DFT results

formula	case	functional	remark	log10(k/s⁻¹) from the adsorbed state at 250 °C
amorphous HfO₂ with 6.7×10¹⁴ OH/cm²	reaction O-[C6H15Si]* + HfCl4 → O-HfCl3* + [C6H15Si]Cl at a full inhibitor layer of butyl(dimethylamino)dimethylsilane (bound by SiMe2(nBu)(NMe2) + H* → SiC6H15* + C2H7N; 2.5 per nm²), 1.19 nm² supercell, gas pressure 10 Pa	transition-state theory on HSE06-D3(BJ)//r²SCAN+rVV10	not checked against measurements; one patch of a glass that a learned potential made; with estimated vibrations	-8.6